SevenNet-0 (machine-learned potential) predicts that Mn$_{2}$Ga$_{2}$Ge [P$\bar{3}$m1] has an elastic stiffness coefficient c$_{44}$ of 21.76 GPa, a VRH Poisson's ratio of 0.388, a longitudinal wave speed c$_{L}$ in a polycrystal of 3.992 km s⁻¹, a shear sound speed (polycrystalline) of 1.711 km s⁻¹ and a θ$_{D}$ from elastic constants of 233.0 K. DFT (PBEsol) gives NaBaCaAgBr6 [R3] a cell volume per atom of 31.6 A^3/atom. DFT (LDA) predicts that Rb2NaZnF6 [Fm-3m] (remark: doubtful: the average over energy may be far from the value at the Fermi level itself, and can even change the other way) has a density of electronic states g(E) within roughly 0.2 eV on either side of the Fermi level of 0.852 states/eV per atom. DFT (r2SCAN) gives Ir$_{2}$InPb [P4/mmm] a ρ of 16.35 g/cm3, a mean nearest-neighbor separation of 2.844 Å, an a of 3.120 Å, a lattice parameter c of 7.372 Å and a mean distance d$_{avg}$ of the 8 nearest atoms from the Pb site of 2.938 Å. DFT (r2SCAN) gives LaInTe$_{2}$ [R3m] (+2% uniaxial strain along [11-20]) a cell volume per atom of 38.5 A^3/atom. DFT (r2SCAN) gives InScAl$_{3}$N$_{5}$ [R3m] (-1.2% uniaxial strain along [0001]) a lowest Γ-point phonon frequency excluding acoustic modes (imaginary reported as negative) of 70.35 cm-1, a mean electronic dielectric constant ε$_{∞}$ of 5.224, a n$_{avg}$ (long-wavelength limit, mean over directions) of 2.286 and a birefringence (n$_{e}$ − n$_{o}$) of -0.044. DFT (PBEsol) gives hexagonal close-packed lutetium (+3% biaxial strain in the (11-20) plane, other dimensions held) (remark: without LO-TO splitting) a highest Γ-point phonon frequency of 112 cm-1. rSCAN gives Al$_{6}$P$_{5}$As [P$\bar{4}$m2] a calculated E$_{g}$^dir of 1.826 eV. HISS predicts that La2IrGaSb [P4/mmm] has a density of electronic states g(E) within roughly 0.2 eV on either side of the Fermi level of 0.442 states/eV per atom. HSEsol gives W6SiAs [Pm-3] a density of electronic states g(E) within roughly 0.2 eV on either side of the Fermi level of 0.390 states/eV per atom. hybrid DFT (HSE06) predicts that Pb$_{4}$CdS$_{4}$Se [R3m] (remark: without LO-TO splitting) has a highest Γ-point phonon frequency of 242 cm-1. SevenNet-l3i5+D3(BJ) (machine-learned potential) gives SrMg$_{2}$Bi$_{2}$ [I4/mmm] (-1% biaxial strain in the (001) plane) a cell volume per atom of 30.1 A^3/atom.